Calculated properties

- gas-phase dissociative electron attachment e⁻ + Mg(EtCp)(OH) → Mg(OH) + EtCp⁻: PBE0-D3(BJ)//ωB97X-D3(BJ) (remark: not checked against measurements) thermochemical onset at 0 K 1.70 eV
- monoclinic ZrO2 (P21/c), interstitial C, net spin 0 μB at charge +4 and 1 μB at charge +3, in a metastable form at charge +3: DFT (r2SCAN) (remark: one charge is never the lowest (negative U); the host also self-traps holes; such barriers missed their lab check, and real ones can be far lower) ΔE_b for hole capture, q = +3 (classical, from potential energy curves along the configuration coordinate) 0.02 eV, Marcus activation energy for hole capture by the defect in charge state +3 0.07 eV
- fluorinated monoclinic HfO2(-111), with 18.3 F per nm², surface O atom (bonded to 3 Hf; 3.3 Å below the adsorbate-free surface's top heavy atom; one of 2 alike) beside intact adsorbed SiMe3(OMe), coverage 0.76 per nm²: r2SCAN ΔSCF on r2SCAN+rVV10 geometries (remark: its lab check passed, but had no case like this; the surface is metastable, as it has a lower form; a bond of the surface opens) binding energy E_b of the oxygen 1s level with respect to the vacuum level of the surface without adsorbates (calibrated to one measured line) 537.41 eV, ΔE_B(O 1s) relative to the substrate line -0.42 eV, initial-state contribution to the O 1s core-level shift relative to the substrate peak -0.46 eV, O 1s XPS shift due to final-state effects, measured from the substrate's own peak 0.04 eV
- adsorbate-free Si(001)-(2x1), band of the bend of GeH bonded to three Si (2 modes per cell) at the reacting site after the step SnH4(g) → SnH3* + H* (at neighbouring atoms of two dimers in one row (bare Ge and bare Ge)), cell covering 2.4 square nanometres: rev-vdW-DF2 (remark: the product may have lower forms) harmonic band position averaged over modes with intensities as weights 543 cm^-1
- gaseous HfF2, name: hafnium difluoride: G0W0@ωB97X-D3(BJ)//ωB97X-D3(BJ) (remark: not checked against measurements; the spin-orbit correction may lower a closed shell slightly too much) E_B of occupied level 7 (numbered from the HOMO, degenerate levels grouped) 36.2 eV
- amorphous Ga2O3, Ga atom (bonded to 4 O at 1.81 to 1.88 Å), defect-free, quenched sample 7: r2SCAN with semicore states (remark: such values missed their lab check; a learned potential made the glass) gallium-71 quadrupolar coupling C_Q -22.7 MHz
- Si substituting for Mo at the coincidence interface of tetragonal MoSi2(110) with O-terminated α-quartz SiO2(0001), substituting on the most open Mo site, one antisite atom per 1.59 nm², matched at 9:7 surface cells, rotated by 19°, SiO2 strained by 4.4% and 4%: DFT (r2SCAN) (remark: not checked against measurements; an idealized interface, with no sites tried inside the SiO2; the partner has distorted) energy change on moving the solute from a substitutional site in bulk MoSi₂ to the segregation site -4.60 eV
- In3AlAs4 (P-43m), Au on Al's site, an ordered alloy: r2SCAN+rVV10 with HSE06 band edges (remark: spin-orbit coupling matters here, and is left out; less sure for a partly filled d or f shell; a charge may not be stable) charge-state transition level (2-/-) referenced to the VBM 0.84 eV, charge-state transition level (2-/-) under the CBM 0.19 eV
- MoO₂Br₂* → MoOBr₂* + O* on Br-precovered, Si-terminated tetragonal MoSi₂(112) (6.5 Br/nm²), 1.24 nm² of surface per periodic cell: optB88-vdW//rev-vdW-DF2 (remark: the same calculation in rev-vdW-DF2 missed its lab check on clean surfaces' barriers; the surface itself rearranges; it may split as it lands; the layer has a lower arrangement that the search missed; the saddle has no imaginary mode on a rigid slab) forward activation barrier from the adsorbed reactant 1.15 eV
- gallium monoarsenide (GaAs), As_{Ga}-Te_{As} associate, charge 0, spin 1/2, about C3v symmetry, nucleus: Ga with 4 As at 2.45 to 2.46 Å, 3.18 Å from the atom with the most spin, mean of 3 alike: DD-PBE0 on HSE06 geometries (remark: rough, as it's sensitive to the k-mesh; the isotropic part lacks core polarization) isotropic hf interaction constant a of ⁶⁹Ga -7.62 MHz, anisotropic part (A∥ − a_iso)/2 of the ⁶⁹Ga hyperfine interaction -1.09 MHz
- antipolar orthorhombic (Pbca) ZrO₂ co-doped with 3.12 cat.% Sr and 3.12 cat.% Mo, σ = 0, single SQS configuration, Zr₃₀SrMoO₆₄: r2SCAN+rVV10 effective coordination number around Sr 6.8, mean bond length of strontium atoms 2.397 angstrom, effective coordination number around Zr 6.7, mean bond length of zirconium atoms 2.148 angstrom, effective coordination number around Mo 6.3, mean bond length of molybdenum atoms 1.975 angstrom
- zinc-blende ZnS(110) with a monolayer of H₂S (one per top-layer Zn) that is one-third dissociated to SH and H, Cl atom (bonded to Mo; one of 2 alike) of intact adsorbed MoO2Cl2, surface coverage 0.82 nm⁻²: r2SCAN+rVV10 (remark: the surface is metastable, as it has a lower form) chlorine–molybdenum bond length 2.34 angstrom, Δz above the uppermost heavy atom of the adsorbate-free surface 1.6 angstrom